Computed values

Within r²SCAN+rVV10, tetragonal (P42/nmc) Hf0.5Zr0.5O2 with Y on 12.5% of the cation sites, Ti on 6.25% of the cation sites and compensating vacancies on 3.12% of the O sites (stress-free, one quasi-random Hf13Zr13Y4Ti2O62 cell) (remark: the tetragonal cell is distorted, and is tetragonal only on average) is found to have an average Born effective charge of Y of 3.97 e, an average Born effective charge of Hf of 5.25 e, an average Born effective charge of Zr of 5.36 e, an average Born effective charge of Ti of 4.58 e and an average Born effective charge of O of -2.63 e.
The reaction MoOCl4 → MoOCl3* + Cl* at a full inhibitor layer of butylphosphonic acid (bound by BuPO3H2 → PC4H10O3* + ½ H2; 5.4 per nm²), less one molecule per cell, on clean W(110) (A = 1.48 nm², P = 10 Pa) was studied in transition-state theory on optB88-vdW//r²SCAN+rVV10 (remark: not checked against measurements; a product has no bond to the surface, and might desorb; each molecule is taken to wait as the bound ion; the inhibitors move aside, over an unknown barrier; the reference layer relaxed to a lower form; with estimated vibrations), where its decadic logarithm of the reverse reaction rate constant, k in s⁻¹, at 400 °C equals 4.6.
Within transition-state theory on ωB97M-V//PBE0-D3(BJ) with Lindemann falloff, the gas-phase reaction Hacac → CH3C(O)CHCCH2 + H2O (Hacac: acetylacetone (enol)) (remark: this method missed its lab check on main-group rates) is found to have a log10 of the rate constant in s⁻¹ at 300 °C in 100 Pa of N2 of -21.0.
a single Mo adatom on Cu(100) with Zn in a quarter of its top layer was studied in transition-state theory on RPBE with r²SCAN+rVV10's prefactor (remark: not checked against measurements; the added element's arrangement is assumed; the prefactor is assumed, and may be tenfold off), where its exchange rate per path with a surface atom at 25 °C equals 3100 s⁻¹, its exchange rate per path with a surface atom at 100 °C equals 200000 s⁻¹, its exchange rate per path with a surface atom at 250 °C equals 2.2e+07 s⁻¹ and its exchange rate per path with a surface atom at 400 °C equals 2.9e+08 s⁻¹.
An In atom (bonded to 5 O; 2.67 Å from the defect) at an O vacancy (charge +2; the missing O was bonded to 4 In; nearest metals In at 2.3 Å, In at 2.5 Å, In at 2.6 Å, In at 2.7 Å and Zn at 3.2 Å) in non-crystalline In-Zn oxide of metal composition In:Zn = 5:1 was studied in HSE06 on r²SCAN geometries (remark: such values missed their lab check, which had only other elements; a learned potential made the glass), where its ¹¹⁵In nuclear quadrupole coupling constant (C_Q) equals 329 MHz.
Within detailed balance with unit sticking on RPBE//rev-vdW-DF2, SiI4 surface species on a Mo5Si3(110) slab with silicon termination (remark: the same calculation in rev-vdW-DF2 missed its lab check on binding energies) is found to have a lg(k_des/s⁻¹) at T = 200 °C of 10.2, a lg(k_des/s⁻¹) at T = 300 °C of 11.4 and a lg(k_des/s⁻¹) at T = 400 °C of 12.2.
SrTiO3 perovskite (2 Er_Ti + 1 O vacancy per 4 f.u.) (lowest in energy of the configurations tested, no applied stress, space group Pm) was studied in r²SCAN+rVV10 (remark: not checked against measurements), where its average length of the bonds to strontium equals 2.616 angstrom, its shortest Sr–X bond (X = any bonded atom) equals 2.417 angstrom, its ECN of Sr equals 6.5, its maximum Sr displacement from the ideal position equals 0.24 angstrom, its average length of the bonds to titanium equals 1.904 angstrom and its shortest Ti–X bond (X = any bonded atom) equals 1.882 angstrom.
Within B2GP-PLYP-D3(BJ)//ωB97X-D3(BJ), gas-phase TiCl2(NH3) fragmentation yielding TiCl2 and NH3 (remark: not checked against measurements) is found to have a bond strength (BDE, 0 K) of 1.24 eV.
the gas-phase dissociative ionization e⁻ + BCl(NMe3) → BCl⁺ + NMe3 + 2 e⁻ was studied in ωB97M-V//ωB97X-D3(BJ) (remark: not checked against measurements), where its E_th (thermochemical, 0 K) equals 10.44 eV.
Within r²SCAN+rVV10, the reaction Ga(C2H5)3(g) → Ga(C2H5)2* + C2H5* (dissociative adsorption) at the two atoms of one dimer (bare Si and bare Si) on otherwise Cl-covered Si(001)-2×1 (2.36 nm² cell) (remark: not checked against measurements) is found to have a product energy referenced to the separated reactants of -3.04 eV.
Within rev-vdW-DF2//r²SCAN+rVV10, the reaction MoO2Cl2 → MoOCl2* + O* on clean Ru(10-10) (0.92 nm² periodic slab model) (remark: not checked against measurements; its electronic state is in doubt; r2SCAN+rVV10's magnetism here may be an artefact) is found to have an adsorbed-product state energy with respect to the isolated reactants (with annealing of the surface) of -3.96 eV.
amorphous W36Si14N50 with one added Rh atom (largest-void insertion with ionic relaxation, mean of the per-site values) was studied in PBEsol on r²SCAN geometries (remark: not checked against measurements; a learned potential made the glass; the glass settled further at some sites), where its solution energy referenced to bulk Rh equals 0.33 eV.
monoclinic (P21/c) HfO2 with Ca on 9.38% of the cation sites and compensating vacancies on 4.69% of the O sites (stress-free, one quasi-random Hf29Ca3O61 cell) was studied in r²SCAN+rVV10 (remark: not checked against measurements), where its shortest edge length of the pseudo-cubic unit cell equals 5.133 angstrom, its intermediate pseudocubic lattice parameter equals 5.195 angstrom and its long-axis lattice parameter of the pseudocubic cell equals 5.284 angstrom.
Within TASK, Zn substituting for Al near the a-Al2O3/a-InGaZnO4 interface (at a depth of 1.6 Å in amorphous Al2O3 from interface 1, 4-fold coordinated by O) (remark: one site in one model; shallow levels aren't counted) is found to have a stable charge state q for any E_F in the a-InGaZnO4 gap of -1 e.
The band of the umbrella of CH3 bonded to N (mixed with the antisymmetric deformation of CH3 bonded to N; 2 modes per cell) at the reacting site after the step SiMe3(NMe2) → SiMe3* + NMe2* on bare m-HfO2(-111) (slab model with a cell area of 1.3 nm²) was studied in r²SCAN+rVV10 (remark: such values missed their lab check in r2SCAN+rVV10; the product may have lower forms), where its harmonic frequency ω of the band's lowest-frequency mode equals 1424 cm-1 and its harmonic frequency ω of the band's highest-frequency mode equals 1448 cm-1.
silver at the [1-10] tilt Σ11 (113) symmetric coincidence-site-lattice grain boundary in FCC Ir (one impurity atom per 0.86 nm²) was studied in r2SCAN meta-GGA (remark: not checked against measurements), where its solute segregation energy at the fracture surface, lowest-energy site of both surfaces, relative to a substitutional site in bulk Ir (negative means attraction to the surface) equals -2.07 eV.